First-principles data

Ba2Au3 (Cmcm) / r2SCAN / calculated band-gap energy: 0.00 eV
Ba2MgC6O6N6 (R-3), (01-12)-oriented surface, terminated by O (out of CO), with Ba, C (out of CO) and N beneath / r2SCAN / γ_surf: 0.66 J/m²